Simulation summary

[r2SCAN meta-GGA] Y12Co6In in Im-3: magnetic moment per atom = 0.06 μ_B/atom
[r2SCAN+rVV10 shifted to the HSE06 gap] PuHBr2 in P63/mmc: refractive index at 589 nm (E ⊥ c) = 2.10, c-axis refractive index at 589 nm = 2.01
[r2SCAN meta-GGA] SrCu4AsP2 in P4/mmm: average volume per atom = 16.0 Å^3/atom
[r2SCAN meta-GGA] LaTiPt2Al in I-4m2: La 5d electron count per atom (filled states) = 2.1, occupied La 5d band centre relative to EF = -2.50 eV, La 4f electron count per atom (filled states) = 0.2, occupied La 4f band centre relative to EF = -2.16 eV, Ti 3d electron count per atom (filled states) = 2.8, occupied Ti 3d band centre relative to EF = -2.16 eV
[r2SCAN meta-GGA] TiMnFeSn in F-43m: absorption cross section per unit volume of a small sphere in water from 400 to 700 nm = 14 μm²/μm³, absorption cross section per unit volume of a small sphere in water from 700 to 1350 nm = 4.7 μm²/μm³
[r2SCAN meta-GGA] Ba3Pd2Al9 in Immm: average atomic basin volume of barium from Bader analysis = 28.7 Å3, average atomic basin volume of palladium from Bader analysis = 33.3 Å3, average atomic basin volume of aluminum from Bader analysis = 20.1 Å3
[r2SCAN meta-GGA] Sc6Sn2As in P-62m: Sc-projected spin moment magnitude from a calculation with spin-orbit coupling = 0.42 Bohr magnetons, total spin mag. moment incl. SO coupling = 4.56 μB per formula unit
[r2SCAN meta-GGA] PbCrTeO6 in C2: mean Cr spin magnetic moment including the spin polarization it induces = 2 Bohr magnetons
[r2SCAN meta-GGA] CuSc2SeS3 in R-3m: plasma energy ħω_p = 2.64 eV, r.m.s. Fermi speed = 3.61 ×10⁵ m/s, figure of merit ρ0λ = 27.0 ×10⁻¹⁶ Ω m², lowest plasma frequency ωp = 2.54 eV, maximum plasma energy ħω_p = 2.69 eV, ρ0λ along the best axis = 26.1 ×10⁻¹⁶ Ω m²
[r2SCAN+rVV10] RbLaMnS3 in Cmcm: energy above the hull (EAH) = 45 meV per atom, cohesive energy of the solid = 4.76 eV/atom, crystallographic density Dx = 3.69 g/cc
[r2SCAN meta-GGA] Ti3NbRu4 in Pmmm: Ti 3d partial density of states at the Fermi level per eV per Ti atom = 0.37, Nb 4d partial density of states at the Fermi level per eV per Nb atom = 0.52, Ru 4d partial density of states at the Fermi level per eV per Ru atom = 0.18
[r2SCAN meta-GGA] YAu4Zn2Al in R-3m: Al 3p electron count per atom (filled states) = 2.7, occupied Al 3p band centre relative to EF = -4.61 eV
[r2SCAN meta-GGA] Ti5Zn2 in C2/m: average volume per atom = 16.3 Å^3/atom
[r2SCAN meta-GGA] NbCo2B2 in I4/mmm: bandwidth of hyperbolic dispersion = 0.00 eV, ⟨ε2^inter⟩ (800–2500 nm) = 32
[r2SCAN meta-GGA] TbCo2Ge2 in I4/mmm: Tb 5d partial density of states at the Fermi level per eV per Tb atom = 0.49, Co 3d partial density of states at the Fermi level per eV per Co atom = 0.69, Ge 4s partial density of states at the Fermi level per eV per Ge atom = 0.026, Ge 4p partial density of states at the Fermi level per eV per Ge atom = 0.20
[r2SCAN+rVV10] K2HfBr6 in P21/c: energy above the hull (EAH) = 0.0 meV per atom, cohesive energy of the solid = 3.76 eV/atom, crystallographic density Dx = 4.24 g/cc, E_form (SOC) = -1.823 eV/atom
[r2SCAN+rVV10] Ba2OS in Pmn21: average volume per atom = 26.9 Å^3/atom
[r2SCAN+rVV10] C11H13Cl2N3O8 in P21: effective electron mass in the a direction = 6.7 mₑ, conduction-band effective mass along b = 28 mₑ
[r2SCAN+U+rVV10] In2CrBr4 in I4/mmm: average volume per atom = 31.1 Å^3/atom
[r2SCAN meta-GGA] Sc3CSe2 in C2/m: ρλ along the worst axis = 37.5 ×10⁻¹⁶ Ω m²
[r2SCAN meta-GGA] CrRh6Ir2 in C2/m: Cr-projected spin moment magnitude from a calculation with spin-orbit coupling = 2.32 Bohr magnetons
[r2SCAN meta-GGA] Ir2Ga in Cmc21: plasma energy ħω_p = 4.14 eV, r.m.s. Fermi speed = 3.33 ×10⁵ m/s, figure of merit ρ0λ = 12.2 ×10⁻¹⁶ Ω m², lowest plasma frequency ωp = 3.20 eV, maximum plasma energy ħω_p = 5.50 eV, ρ0λ along the best axis = 8.19 ×10⁻¹⁶ Ω m²
[r2SCAN meta-GGA] Li2ZnSiSe4 in I-4: energy above the hull (EAH) = 0.0 meV per atom, cohesive energy of the solid = 3.42 eV/atom, crystallographic density Dx = 3.86 g/cc
[r2SCAN meta-GGA] B2 ScZn in Pm-3m: absorption cross section per unit volume of a small sphere in water from 400 to 700 nm = 17 μm²/μm³, absorption cross section per unit volume of a small sphere in water from 700 to 1350 nm = 7.0 μm²/μm³